DFT results

## gaseous PdS⁻, doublet, anion of: palladium monosulfide
ωB97X-D3(BJ) results
r(Pd-S): 2.149 Å